DFT results

monoclinic HfO$_{2}$ (110) twin boundary, N on O site, substituting on the most compressed O site, charge -1, one solute atom per 1.15 nm² | DFT-r2SCAN (remark: not checked against measurements; no finite-size charge correction) | solute segregation energy, referenced to a substitutional site in bulk HfO$_{2}$ (negative values favour segregation) 0.01 eV